Calculated properties

[ωB97M-V/SMD//B3LYP-D4] the aqueous cleavage of the Ge-O bond of GeH(SiH3)2-OH (a cluster model of SiGe) by F⁻, 3 further explicit waters, etchant at 1 mol/L, associative path (remark: this method missed its lab check): Gibbs energy change ΔG for forming the prereaction complex from the separated reactants at 25 °C = 26.0 kJ mol⁻¹, G(adduct intermediate) − G(separated reactants) at 25 °C = 42.0 kJ mol⁻¹, relative Gibbs energy of the post-reaction complex (25 °C, separated reactants as zero) = 87.5 kJ mol⁻¹
[optB88-vdW//rev-vdW-DF2] CH₂CN on Al/Ru-terminated RuAl(110) (remark: the same calculation in rev-vdW-DF2 missed its lab check): E_form (ref. CH₄(g), NH₃(g), H₂(g)) = 2.33 eV
[r²SCAN on r²SCAN+rVV10 geometries] α-cristobalite SiO2(101) with 4.9 single silanols per nm², C atom (in C4H9O2Sb; bonded to 2 H, O and C) of the adsorbed product of the step O-Sb(OEt)2* + H → O-Sb(OEt)(OCHMe)* + H2 (earlier: Sb(OEt)3 binds at O-H and loses OEt as EtOH), coverage 0.61 per nm² (remark: the product may have lower forms): Bader effective charge of carbon in the ground state = 0.50 e
[DFT-r2SCAN] tetragonal (P42/nmc) Hf0.5Zr0.5O2 with N on 3.12% of the anion sites and F on 3.12% of the anion sites, stress-free, one quasi-random Hf16Zr16O60N2F2 cell (remark: not checked against measurements; the tetragonal cell is distorted, and is tetragonal only on average): average ion-clamped dielectric constant ε∞ = 4.89
[r²SCAN+rVV10] isolated slab with 5 metal-atom layers built from bulk non-polar Pbcn ZrO₂ in the (101) orientation, indexed on a 5.0 × 5.6 × 5.2 Å cell, bare (remark: not checked against measurements; the Pbcn crystal isn't quite a minimum; it may have no barrier to the lower form; only metastable): distance between cation planes 1 and 2, counting from the side with the higher vacuum potential = 1.556 Å, distance between cation planes 2 and 3, counting from the side with the higher vacuum potential = 1.901 Å, distance between cation planes 3 and 4, counting from the side with the higher vacuum potential = 2.028 Å
[DFT-r2SCAN] interstitial H near the interface of SiO2 on relaxed Si0.25Ge0.75(001), 2.8 Å into the amorphous SiO2 from interface 2, bonded to 1 Ge at charge +1, bonded to 1 H at charge -1 (remark: one site in one model; one charge is only metastable; the defect moves or rebonds away from this site; its depth differs with its charge; the same calculation in HSE06 missed its lab check): (+1/0) charge transition level above the VBM of Si₀.₂₅Ge₀.₇₅ = -0.13 eV
[LDA + Landauer transport] Co-substituted Σ5 (210)[001] STGB (Ni site) of CsCl-type NiAl, 1.36 solute atoms per nm² (remark: the same calculation in r2SCAN missed its lab check on pure metals' clean boundaries; the solute hardly binds there; the solute's site lies off the boundary plane; what a magnetic solute adds depends strongly on the functional; the functionals differ on the solute's moment; may not be converged; its magnetic state is unsure): spin-up resistance-area product = 1.68 fΩ m², AR_↓ = 1.68 fΩ m²
[rev-vdW-DF2] single H atom adsorbed on clean ZrN(100) (remark: the same calculation in r2SCAN+rVV10 missed its lab check on barriers; the program warned about an electronic state): adatom migration barrier for hopping in the most favorable direction = 0.254 eV
[rev-vdW-DF2] NbI₅ on the N(CH₃)₂-modified NbSi₂(101̄2) slab (silicon termination, initial N(CH₃)₂ surface density 3.3 per nm²), 1.53 nm² cell (remark: the search may have missed a lower arrangement of the layer): Bader net charge Q_ads = -0.76 e, ΔΦ (after minus before adsorption) = 1.16 eV, upper end of the adsorbate's harmonic vibrational spectrum = 210 1/cm
[DFT-HSE06] rhombohedral Bi₂Te₃, molybdenum substitutional on bismuth: d_min(Mo–Te), q = 0 = 2.83 Å, magnitude of the Mo displacement from its lattice site for defect charge 0 = 0.28 Å
[HSE06 ΔSCF] bilayer of a-Al₂O₃ on top of a-In₃GaZn₂O₈, added F atom (bonded to 1 Al at 1.83 Å and 1 Ga at 1.95 Å with an angle of 133°; 0.7 Å into the amorphous In3GaZn2O8 from the interface) at an O vacancy with added 2 F (charge 0; 0.7 Å into the amorphous In3GaZn2O8 from the interface) in a stack (remark: atoms' shifts narrowly missed their lab check; one small model of the interface): F 1s core-level binding energy referenced to the a-In₃GaZn₂O₈ VBM (calibrated against one experimental line) = 682.89 eV
[binary-encounter-Bethe (BEB) theory on Hartree-Fock orbitals with an ωB97M-V threshold] gaseous CoOBr2, name: dibromooxocobalt (remark: not checked against measurements; its ionization threshold is unsure): total cross section for ionization by electron impact at 12 eV = 0.251 Å², total cross section for ionization by electron impact at 15 eV = 2.02 Å², total cross section for ionization by electron impact at 20 eV = 4.68 Å²
[DFT-r2SCAN] amorphous phase of In-Ga-Zn-O with 1:4:1 cation stoichiometry, O atom (bonded to 1 In and 2 Ga; 2.68 Å from the defect) at interstitial H (charge -1; as a hydroxyl; nearest metals Ga at 2.4 Å, Ga at 2.5 Å, In at 2.5 Å, Ga at 3.3 Å and Ga at 3.5 Å) (remark: not checked against measurements; a learned potential made the glass; the structure isn't a minimum in HSE06; metals trap two of the electrons, and in HSE06 such forms are almost never as stable as charge +1; includes a lasting rearrangement of the glass; without the cell's charged background, about 0.2 eV higher per unit of positive charge; with the core hole its sign may differ): initial-state O 1s binding energy relative to the average for oxygen in the defect-free film = 0.45 eV, O 1s binding energy shift in the initial-state approximation, relative to the same atom without the defect = -0.01 eV
[HSE06 ΔSCF] SiO₂/Si(110), O atom (bonded to 2 Si at 1.61 to 1.62 Å with an angle of 141°; 2.0 Å from the defect's centre; 1.8 Å into the amorphous SiO2 from the interface) at a Si dangling bond (backed by two O and one Si) with added F (charge 0; 1.7 Å into the amorphous SiO2 from the interface) in a stack (remark: atoms' shifts narrowly missed their lab check; one small model of the interface): O 1s binding energy shift relative to the average inside the defect-free amorphous SiO₂ = -0.42 eV
[LAK with a full core hole on r²SCAN geometries] amorphous In-Ga-Zn oxide (In:Ga:Zn = 1:2:1), mean spectrum of 64 random O atoms, defect-free, 1 eV broadening, energy scale calibrated to ZnO's measured peak (remark: not checked against measurements; a learned potential made the glass): σ_peak of the O K-edge absorption (single peak) = 0.95 Mb
[DFT-r2SCAN] amorphous In-Zn-O with In:Zn = 1:5, O atom (of a hydroxyl; neighbours Zn at 1.99 Å (which has 4 O), Zn at 2.15 Å (4 O), Zn at 2.18 Å (5 O); H at 0.997 Å; 1.0 Å from the defect) at interstitial H (charge +1; as a hydroxyl; nearest metals Zn at 2.2 Å, Zn at 2.4 Å, Zn at 2.6 Å, Zn at 2.7 Å and In at 2.8 Å) (remark: not checked against measurements; a learned potential made the glass; without the cell's charged background, about 0.2 eV higher per unit of positive charge; with the core hole its sign may differ): initial-state O 1s binding energy relative to the average for oxygen in the defect-free film = 0.77 eV, O 1s binding energy shift in the initial-state approximation, relative to the same atom without the defect = 1.18 eV
[r²SCAN+rVV10//rev-vdW-DF2] reaction Hf(NH3)CpCl3* → HfCpCl3* + NH3* on Hf/N-terminated HfN(100) (remark: the same calculation in rev-vdW-DF2 missed its lab check; an adsorbate's ring lies on the surface, and has nearly left its metal; the barrier may be far too high, as the path may not begin at the reactant's lowest pose): activation energy from the adsorbed reactant = 1.11 eV
[DFT-PBEsol] otherwise H-covered Si(110), band of the bend of SiH bonded to Ge and two Si (mixed with the bend of SiH bonded to three Si; 2 modes per cell) at the reacting site after the step SiHCl3(g) → SiHCl2* + Cl* (at two bonded surface atoms (bare Ge and bare Ge)), 1.3 nm² cell (remark: not checked against measurements; the product may have lower forms; rough, from few k-points): sum of the two in-plane components of the infrared intensity per cell = 720 km/mol
[RPBE on r²SCAN+rVV10 geometries] single Nb atom on Se-deficient freestanding monolayer InSe, one Se atom removed from the top surface (remark: not checked against measurements; a trap on the path costs more to leave; from below, a trap on the path costs more to leave; the highest hop lies on one face, not in the crossing; assumes that the spin changes freely; this method shows no barrier at that structure): activation energy for passing through the sheet from below, starting from the landing site = -0.01 eV
[harmonic transition-state theory on r²SCAN+rVV10//rev-vdW-DF2] SiH₃Cl* dissociation into SiH₃* and Cl* on the Si-terminated (112) surface of tetragonal MoSi₂ with 6.5 preadsorbed Br atoms per nm², 1.24 nm² cell (remark: the same calculation in rev-vdW-DF2 missed its lab check on clean surfaces' barriers; the surface itself rearranges; the layer rearranges into a higher form than its reference, and a lower one may exist; the layer has a lower arrangement that the search missed; the barrier may be too high, as the path starts above the reactants' lowest state): lg(k_rev/s⁻¹) at 300 °C, site-normalised, unit coverages = -5.9
[r²SCAN+rVV10] (100) HfF₄ surface, ligand transfer F* + Ga(CH3)3 → CH3* + GaF(CH3)2, which hands CH3 to a top Hf atom (originally bonded to 6 F), 1.52 nm² cell: d(C–Hf) of the new bond in the product = 2.16 Å
[LAK on r²SCAN geometries] amorphous In-Ga oxide (In:Ga = 1:5), Ga atom (bonded to 5 O at 1.87 to 2.11 Å), defect-free, quenched sample 6 (remark: such values missed their lab check; a learned potential made the glass): ⁷¹Ga quadrupole coupling constant (C_Q) = 13.0 MHz
[ωB97X-D3(BJ) (ωB97X-V for some structures)] the reactant complex of the gas-phase protolysis Ni(acac)2 + CH3CH(CH3)OH → Ni(CH3CH(CH3)O)(acac) + Hacac, triplet; Hacac: acetylacetone (enol), acac: acetylacetonate (remark: a ground state's spin is unsure): entropy with respect to the infinitely separated reactants (298 K, 1 bar) = -188.0 J/(mol K)
[DFT-r2SCAN] amorphous Ga-Zn-O with Ga:Zn = 1:5, Zn atom (bonded to 3 O and 1 H; to 4 O without the defect; 1.93 Å from the defect) at an O vacancy holding one H (charge +1; as H on metal; the missing O was bonded to 1 Ga and 3 Zn; nearest metals Ga at 1.8 Å, Zn at 2.0 Å, Zn at 2.5 Å, Zn at 2.7 Å and Ga at 3.2 Å) (remark: such values missed their lab check; a learned potential made the glass): ⁶⁷Zn quadrupolar coupling constant C_Q = -38.1 MHz, EFG asymmetry parameter η = 0.49
[r²SCAN on r²SCAN+rVV10 geometries] AlN(0001) with OH (θ = 3/4) and H₂O (θ = 1/4) coadsorbed on separate top-layer Al atoms, intact adsorbed H2O, coverage 1.00 per nm² (remark: the slab has an unscreened polarization field; the surface is metastable, as it has a lower form): adsorption-induced vacuum level shift ΔE_vac (relative to the surface without adsorbate) = 0.17 eV
[transition-state theory with Eckart tunneling on ωB97M-V//ωB97X-D3(BJ)] the gas-phase protolysis SiH2I2 + CH3CH(CH3)OH → SiHI2OCH(CH3)2 + H2 (remark: this method missed its lab check on rates): log10(k∞/k_coll) at 100 °C = -20.5, log10(k∞/k_coll) at 200 °C = -17.7, log10(k∞/k_coll) at 300 °C = -15.7, log10(k∞/k_coll) at 400 °C = -14.4
[r²SCAN+rVV10//rev-vdW-DF2] reaction SiH3Cl* → SiH2Cl* + H* on Si-terminated IrSi(011) (axes b < a < c) precovered with 4.4 PF3 per nm², 1.57 nm² cell (remark: the same calculation in rev-vdW-DF2 missed its lab check on clean surfaces' barriers): activation energy from the adsorbed reactant = 0.05 eV, reverse Ea relative to isolated adsorbed products = 1.08 eV, TS energy shift, covered minus clean surface, gas-referenced = 0.22 eV
[r²SCAN with half a core hole] amorphous In-Ga-O with In:Ga = 2:1, O atom (neighbours Ga at 2.08 Å (which has 5 O), In at 2.17 Å (4 O), In at 2.25 Å (5 O), In at 2.32 Å (6 O); 3.05 Å from the defect) at an O vacancy (charge +2; the missing O was bonded to 3 In; nearest metals In at 2.3 Å, In at 2.6 Å, Ga at 2.9 Å, In at 3.3 Å and Ga at 3.4 Å), 1 eV broadening, energy scale calibrated to ZnO's measured peak (remark: such values missed their lab check; a learned potential made the glass): onset energy of the oxygen K-edge NEXAFS spectrum at the 0.25 Mb level = 530.58 eV, absorption-weighted mean photon energy ⟨E⟩ at the O K edge from 528 to 548 eV = 538.13 eV, oxygen K-edge absorption peak energy (1st of 3 peaks) = 532.2 eV, energy of the 2nd of 3 maxima in the oxygen K-edge X-ray absorption spectrum = 534.0 eV, O K-edge photoabsorption peak location (no. 3 of 3) = 539.5 eV
[TASK on r²SCAN geometries] anatase TiO₂ (I41/amd) containing 9.1×10²⁰ cm⁻³ substitutional Ta on Ti sites (3.12% site fraction), periodic array of neutral dopants, at the undoped r2SCAN lattice, no spin-orbit coupling (remark: not checked against measurements): εF − εc for rigid undoped-host bands at matched electron concentration = 0.302 eV, rigid-band density of states at the Fermi level of the undoped host at the same electron concentration = 5.5e+21 per eV per cm³
[rev-vdW-DF2] c-CH₂CH₂CH₂CH₂CH₂CH₂CHCH/Ir(100) (remark: this method missed its lab check on binding energies): harmonic ΔG_ads at 200 °C, 10 Pa = -0.68 eV, harmonic ΔG_ads at 300 °C, 10 Pa = -0.39 eV, harmonic ΔG_ads at 400 °C, 10 Pa = -0.11 eV
[DD-PBE0 on HSE06 geometries] wurtzite GaN (P63mc), Sc on Ga's site next to Zn on Ga's site, charge 0, spin 1/2, about Cs symmetry, nucleus: Ga with 4 N at 1.94 to 1.95 Å, 4.43 Å from the atom with the most spin, mean of 2 alike (remark: the isotropic part lacks core polarization): Fermi contact term for ⁶⁹Ga = -11.7 MHz, dipolar hyperfine coupling T(⁶⁹Ga) (A∥ = A_iso + 2T) = 0.82 MHz
[ωB97M-V/C-PCM//B3LYP-D4] Si nitride Si-N scission by HF (Si(NH₂)₃-NH₂ cluster, aqueous phase), 2 further explicit waters, etchant at 1 mol/L, associative path (remark: this method missed its lab check): Gibbs energy change ΔG for forming the prereaction complex from the separated reactants at 25 °C = 12.8 kJ mol⁻¹, free energy of the Si–F bond-forming transition state TS1 relative to the isolated reactants at 25 °C = 18.3 kJ mol⁻¹, free energy of intermediate 1 (adduct) at 25 °C with respect to the separated reactants = -35.7 kJ mol⁻¹, Gibbs free energy change from the separated reactants to the second intermediate, an adduct, at 25 °C = -35.4 kJ mol⁻¹, free energy of the second transition state (Si–N bond breaking) relative to the isolated reactants at 25 °C = -24.6 kJ mol⁻¹, relative Gibbs energy of the post-reaction complex (25 °C, separated reactants as zero) = -85.0 kJ mol⁻¹